Simulation summary

| formula | space group | system | functional | valence band maximum below the vacuum level [eV] | lab value |
|---|---|---|---|---|---|
| rubidium potassium calcium hydride (RbKCaH4) | I4mm, tetragonal | (100) surface plane, 8.8 Å thick film | r²SCAN | 4.20 | - |
| ordered Ga0.6Al0.4Sb(100) slab | C2, monoclinic | 19.4 Å thick film | SOGGA | 4.78 | - |
| InGa2As2Sb(100) slab | Imm2, orthorhombic | 6.3 Å thick film | r²SCAN | 4.98 | - |
| TeSe2 | R-3m, rhombohedral | sheet, 3L | MGGAC | 5.87 | - |
| ordered In0.2Ga0.8As(010) slab | Cm, monoclinic | 6.1 Å thick film | r²SCAN | 5.23 | - |
| HgZnSSe(010) slab | Pm, monoclinic | 6.0 Å thick film | r²SCAN | 6.00 | - |
| platinum sulfide (PtS2) | - | sheet | vdW-DF-C09 | 6.39 | - |
| LiF2H | R-3m | (10-10) surface, 4.3 Å film | r²SCAN | 7.57 | - |
| manganese sulfide (MnS2) | - | sheet | GGA-PBEsol | 5.74 | - |
| rubidium potassium niobium oxide (RbK2NbO4) | I-42m, tetragonal | (100) surface plane, 11.8 Å thick film | GGA-PBEsol | 4.95 | - |
| Pb3SSeTe | C2/m | (100) surface, 13.0 Å film | HSE | 4.68 | - |
| galena (PbS) | - | (110) surface plane, 12.5 Å thick film | HSE06@PBE | 4.92 | PbS (Fm-3m): ionisation energy 5 eV (photoemission threshold) |